* Y₃TiGa₁₂ in P4/mmm: r2SCAN (remark: metallic, and in good metals electrons carry most of the heat) bulk-to-shear modulus ratio 2.03, longitudinal speed of sound 4.44 km s⁻¹, shear-wave speed c_s 2.42 km s⁻¹, average sound velocity 2.70 km s⁻¹, θ_Debye 306 K, minimum lattice thermal conductivity 0.75 W m⁻¹ K⁻¹
* Sc₂RuZn in P4/mmm: r2SCAN (remark: metallic, and in good metals electrons carry most of the heat) bulk-to-shear modulus ratio 2.06, longitudinal speed of sound 5.36 km s⁻¹, shear-wave speed c_s 2.91 km s⁻¹, average sound velocity 3.25 km s⁻¹, θ_Debye 372 K, minimum lattice thermal conductivity 0.92 W m⁻¹ K⁻¹
* TaZn in P4/mmm: r2SCAN (remark: metallic, and in good metals electrons carry most of the heat) bulk-to-shear modulus ratio 2.90, longitudinal speed of sound 4.24 km s⁻¹, shear-wave speed c_s 2.06 km s⁻¹, average sound velocity 2.32 km s⁻¹, θ_Debye 274 K, minimum lattice thermal conductivity 0.73 W m⁻¹ K⁻¹
* La₂SnSe in I4₁/amd: r2SCAN+rVV10 (remark: metallic, and in good metals electrons carry most of the heat) bulk-to-shear modulus ratio 1.76, longitudinal speed of sound 4.09 km s⁻¹, shear-wave speed c_s 2.32 km s⁻¹, average sound velocity 2.58 km s⁻¹, θ_Debye 242 K, minimum lattice thermal conductivity 0.48 W m⁻¹ K⁻¹
* V₄Sn₂CN in P3̄m1: r2SCAN (remark: metallic, and in good metals electrons carry most of the heat) bulk-to-shear modulus ratio 2.01, longitudinal speed of sound 5.79 km s⁻¹, shear-wave speed c_s 3.16 km s⁻¹, average sound velocity 3.53 km s⁻¹, θ_Debye 440 K, minimum lattice thermal conductivity 1.2 W m⁻¹ K⁻¹
* Ca₃BiO₆ in R3̄: r2SCAN (remark: metallic, and in good metals electrons carry most of the heat) bulk-to-shear modulus ratio 4.58, longitudinal speed of sound 5.17 km s⁻¹, shear-wave speed c_s 2.13 km s⁻¹, average sound velocity 2.41 km s⁻¹, θ_Debye 289 K, minimum lattice thermal conductivity 0.86 W m⁻¹ K⁻¹
* Sr₂AuGa in P2₁/m: r2SCAN (remark: metallic, and in good metals electrons carry most of the heat) bulk-to-shear modulus ratio 2.77, longitudinal speed of sound 2.98 km s⁻¹, shear-wave speed c_s 1.47 km s⁻¹, average sound velocity 1.65 km s⁻¹, θ_Debye 158 K, minimum lattice thermal conductivity 0.34 W m⁻¹ K⁻¹
* Ba₆O₃NF₂ in C2/m: r2SCAN (remark: metallic, and in good metals electrons carry most of the heat) bulk-to-shear modulus ratio 2.02, longitudinal speed of sound 4.21 km s⁻¹, shear-wave speed c_s 2.30 km s⁻¹, average sound velocity 2.56 km s⁻¹, θ_Debye 273 K, minimum lattice thermal conductivity 0.63 W m⁻¹ K⁻¹
* VWIr6 in P-6m2: r2SCAN (remark: metallic, and in good metals electrons carry most of the heat) bulk-to-shear modulus ratio 1.75, longitudinal speed of sound 5.62 km s⁻¹, shear-wave speed c_s 3.20 km s⁻¹, average sound velocity 3.56 km s⁻¹, θ_Debye 438 K, minimum lattice thermal conductivity 1.1 W m⁻¹ K⁻¹
* V₃WMn₂ in P4/mmm: r2SCAN (remark: metallic, and in good metals electrons carry most of the heat) bulk-to-shear modulus ratio 1.25, longitudinal speed of sound 5.42 km s⁻¹, shear-wave speed c_s 3.37 km s⁻¹, average sound velocity 3.72 km s⁻¹, θ_Debye 462 K, minimum lattice thermal conductivity 1.2 W m⁻¹ K⁻¹
* Sc₂Zr₃C₄ in C2/m: r2SCAN (remark: metallic, and in good metals electrons carry most of the heat) bulk-to-shear modulus ratio 1.33, longitudinal speed of sound 7.78 km s⁻¹, shear-wave speed c_s 4.77 km s⁻¹, average sound velocity 5.26 km s⁻¹, θ_Debye 641 K, minimum lattice thermal conductivity 1.6 W m⁻¹ K⁻¹
* Sr₃Rh₄Bi₄ in I4̄3m: r2SCAN+rVV10 (remark: metallic, and in good metals electrons carry most of the heat) bulk-to-shear modulus ratio 3.54, longitudinal speed of sound 3.54 km s⁻¹, shear-wave speed c_s 1.60 km s⁻¹, average sound velocity 1.81 km s⁻¹, θ_Debye 182 K, minimum lattice thermal conductivity 0.43 W m⁻¹ K⁻¹
* ScZr2InC in P4/mmm: r2SCAN (remark: metallic, and in good metals electrons carry most of the heat) bulk-to-shear modulus ratio 1.41, longitudinal speed of sound 6.32 km s⁻¹, shear-wave speed c_s 3.82 km s⁻¹, average sound velocity 4.22 km s⁻¹, θ_Debye 472 K, minimum lattice thermal conductivity 1.1 W m⁻¹ K⁻¹
* Sc6O5N in C2/m: r2SCAN (remark: metallic, and in good metals electrons carry most of the heat) bulk-to-shear modulus ratio 1.53, longitudinal speed of sound 8.88 km s⁻¹, shear-wave speed c_s 5.25 km s⁻¹, average sound velocity 5.82 km s⁻¹, θ_Debye 777 K, minimum lattice thermal conductivity 2.2 W m⁻¹ K⁻¹
* La₂FeNiSi₄ in Amm2: r2SCAN (remark: metallic, and in good metals electrons carry most of the heat) bulk-to-shear modulus ratio 1.51, longitudinal speed of sound 5.86 km s⁻¹, shear-wave speed c_s 3.48 km s⁻¹, average sound velocity 3.85 km s⁻¹, θ_Debye 435 K, minimum lattice thermal conductivity 1.0 W m⁻¹ K⁻¹
* Pd₂Au₃Al₂ in C2/m: r2SCAN (remark: metallic, and in good metals electrons carry most of the heat) bulk-to-shear modulus ratio 4.13, longitudinal speed of sound 3.96 km s⁻¹, shear-wave speed c_s 1.69 km s⁻¹, average sound velocity 1.91 km s⁻¹, θ_Debye 227 K, minimum lattice thermal conductivity 0.65 W m⁻¹ K⁻¹
* Ca₃Cu₂ in Cmc2₁: r2SCAN+rVV10 (remark: metallic, and in good metals electrons carry most of the heat) bulk-to-shear modulus ratio 2.08, longitudinal speed of sound 4.05 km s⁻¹, shear-wave speed c_s 2.19 km s⁻¹, average sound velocity 2.44 km s⁻¹, θ_Debye 242 K, minimum lattice thermal conductivity 0.52 W m⁻¹ K⁻¹
* Hf₂Rh₆B in Fm3̄m: r2SCAN (remark: metallic, and in good metals electrons carry most of the heat) bulk-to-shear modulus ratio 2.10, longitudinal speed of sound 5.59 km s⁻¹, shear-wave speed c_s 3.02 km s⁻¹, average sound velocity 3.37 km s⁻¹, θ_Debye 415 K, minimum lattice thermal conductivity 1.1 W m⁻¹ K⁻¹
* La₃Ru₂ in R3̄c: r2SCAN (remark: metallic, and in good metals electrons carry most of the heat) bulk-to-shear modulus ratio 3.09, longitudinal speed of sound 2.89 km s⁻¹, shear-wave speed c_s 1.37 km s⁻¹, average sound velocity 1.54 km s⁻¹, θ_Debye 150 K, minimum lattice thermal conductivity 0.34 W m⁻¹ K⁻¹
* U₃Fe₂C₅ in I4/mmm: r2SCAN (remark: metallic, and in good metals electrons carry most of the heat) bulk-to-shear modulus ratio 2.54, longitudinal speed of sound 4.75 km s⁻¹, shear-wave speed c_s 2.41 km s⁻¹, average sound velocity 2.71 km s⁻¹, θ_Debye 348 K, minimum lattice thermal conductivity 0.99 W m⁻¹ K⁻¹
* VCr₂Ir₃ in Cmmm: r2SCAN (remark: metallic, and in good metals electrons carry most of the heat) bulk-to-shear modulus ratio 1.71, longitudinal speed of sound 5.56 km s⁻¹, shear-wave speed c_s 3.19 km s⁻¹, average sound velocity 3.54 km s⁻¹, θ_Debye 442 K, minimum lattice thermal conductivity 1.2 W m⁻¹ K⁻¹
* Mg₃Pd₂Ga in Fd3̄m: r2SCAN (remark: metallic, and in good metals electrons carry most of the heat) bulk-to-shear modulus ratio 2.15, longitudinal speed of sound 5.09 km s⁻¹, shear-wave speed c_s 2.73 km s⁻¹, average sound velocity 3.05 km s⁻¹, θ_Debye 351 K, minimum lattice thermal conductivity 0.88 W m⁻¹ K⁻¹
* Ca₂Pd₄InSb₃ in P4̄m2: r2SCAN (remark: metallic, and in good metals electrons carry most of the heat) bulk-to-shear modulus ratio 4.55, longitudinal speed of sound 3.86 km s⁻¹, shear-wave speed c_s 1.59 km s⁻¹, average sound velocity 1.80 km s⁻¹, θ_Debye 191 K, minimum lattice thermal conductivity 0.50 W m⁻¹ K⁻¹
* BaSrRu₂O₈ in R3̄: r2SCAN bulk-to-shear modulus ratio 3.06, longitudinal speed of sound 3.69 km s⁻¹, shear-wave speed c_s 1.76 km s⁻¹, average sound velocity 1.98 km s⁻¹, θ_Debye 233 K, minimum lattice thermal conductivity 0.62 W m⁻¹ K⁻¹
* Nb₅Rh₄Ir in P4/mmm: r2SCAN (remark: metallic, and in good metals electrons carry most of the heat) bulk-to-shear modulus ratio 2.81, longitudinal speed of sound 5.64 km s⁻¹, shear-wave speed c_s 2.77 km s⁻¹, average sound velocity 3.11 km s⁻¹, θ_Debye 370 K, minimum lattice thermal conductivity 0.99 W m⁻¹ K⁻¹
* Mg3Rh4In in R-3m: r2SCAN (remark: metallic, and in good metals electrons carry most of the heat) bulk-to-shear modulus ratio 1.99, longitudinal speed of sound 5.34 km s⁻¹, shear-wave speed c_s 2.93 km s⁻¹, average sound velocity 3.27 km s⁻¹, θ_Debye 393 K, minimum lattice thermal conductivity 1.0 W m⁻¹ K⁻¹
* MgPd₃Al₂ in P4/mmm: r2SCAN (remark: metallic, and in good metals electrons carry most of the heat) bulk-to-shear modulus ratio 2.48, longitudinal speed of sound 5.25 km s⁻¹, shear-wave speed c_s 2.69 km s⁻¹, average sound velocity 3.01 km s⁻¹, θ_Debye 365 K, minimum lattice thermal conductivity 0.98 W m⁻¹ K⁻¹
* Pb₄ZrTi₃O₁₂ in I4mm: r2SCAN bulk-to-shear modulus ratio 1.86, longitudinal speed of sound 4.22 km s⁻¹, shear-wave speed c_s 2.36 km s⁻¹, average sound velocity 2.63 km s⁻¹, θ_Debye 329 K, minimum lattice thermal conductivity 0.88 W m⁻¹ K⁻¹
* Pd₆P in P2₁/c: r2SCAN (remark: metallic, and in good metals electrons carry most of the heat) bulk-to-shear modulus ratio 5.37, longitudinal speed of sound 4.41 km s⁻¹, shear-wave speed c_s 1.70 km s⁻¹, average sound velocity 1.93 km s⁻¹, θ_Debye 233 K, minimum lattice thermal conductivity 0.71 W m⁻¹ K⁻¹
* BaMnF₆ in R3̄: r2SCAN+U bulk-to-shear modulus ratio 2.81, longitudinal speed of sound 2.87 km s⁻¹, shear-wave speed c_s 1.41 km s⁻¹, average sound velocity 1.58 km s⁻¹, θ_Debye 193 K, minimum lattice thermal conductivity 0.53 W m⁻¹ K⁻¹
* BiTeO₄ in C2: r2SCAN bulk-to-shear modulus ratio 2.18, longitudinal speed of sound 4.08 km s⁻¹, shear-wave speed c_s 2.17 km s⁻¹, average sound velocity 2.43 km s⁻¹, θ_Debye 300 K, minimum lattice thermal conductivity 0.81 W m⁻¹ K⁻¹
* AgC₂N₃ in P3₁21: r2SCAN+rVV10 bulk-to-shear modulus ratio 4.24, longitudinal speed of sound 2.85 km s⁻¹, shear-wave speed c_s 1.21 km s⁻¹, average sound velocity 1.36 km s⁻¹, θ_Debye 171 K, minimum lattice thermal conductivity 0.52 W m⁻¹ K⁻¹